DFT results

compound; space group; system; theory; remark; surface energy γ [J/m²]
rhombohedral ordered Ga0.5Al0.5P0.75As0.25; R3m; (11-20) surface, 3.9-Å-thick slab; LDA; doubtful: it includes the strain energy of another functional's geometry; 0.79